Computed values

In experiments on In0.25Ga0.75As (alloy, F-43m), the band gap is 1.18 eV (film, strained on GaAs, optical measurement). Calculations on Al on the Ga site (Al(Ga)) (site 2 of 2) in ordered In0.25Ga0.75As in I-42m, no. 121 (sublattice concentration 1/12) with DFT (r2SCAN) yield a calculated maximum gap around the Fermi energy of 0.724 eV and a calculated energy of the lowest unoccupied state relative to the highest occupied state of 0.724 eV.